Cu2InBS4 in I-4, neutral In vacancy, In-rich
functional: r²SCAN
remark: ends as Cu on In's site beside a vacancy of Cu
formation energy: 1.99 eV

Ni-Pd-Ag compound NiPdAg in P4/nmm, no. 129
functional: r²SCAN + SOC
magnetic anisotropy constant: -0.39 MJ/m³
magnetic anisotropy energy: -0.10 meV per magnetic atom

Mn-Pd-Cu-Au compound MnPdCuAu in I-4m2, no. 119
functional: r²SCAN + SOC
orbital moments (spins along c, Mn): 0.013 μB
orbital moments (spins along a, Mn): 0.009 μB

Ba5Pt2O9 (barium platinum oxide) in P321, no. 150, interstitial O (O(i))
functional: r²SCAN with HSE06 band edges
remark: further charges may be stable
transition level above valence band (0/-2): 1.40 eV
transition level below conduction band (0/-2): 2.28 eV

Ba-Pt-Zn compound BaPtZn2 in R3m, no. 160
functional: r²SCAN
field gradient Vzz (Pt): 30.3 ×10²¹ V/m²
field gradient's asymmetry (Pt): 0.00

ZnAsF5 in C2/c, no. 15, O atom occupying a F lattice site (OF), at (0.22, 0.42, 0.46), Wyckoff 8f, defect E_form minimized over allowed chemical potentials
functional: r²SCAN with HSE06 band edges
formation energy with Fermi level in mid gap: 0.10 eV

Ba7SeS5 in Cmcm
functional: r²SCAN+rVV10
formation energy: -2.20 eV/atom

hexagonal Na3Bi in P63/mmc, no. 194
functional: HSE06 + SOC
undoped Seebeck coefficient (a, 300 K): -25 μV/K
undoped Seebeck coefficient (c, 300 K): -64 μV/K